Simulation summary

formula; symmetry; system; theory; formation energy of a vacancy of the most electronegative species [eV]; total magnetic moment difference (cell with one vacancy minus perfect cell) [μ_B]
strontium nickel silicide (SrNiSi3); I4mm, No. 107; neutral vacancy on the silicon sublattice; DFT (r2SCAN); 1.08; 0.00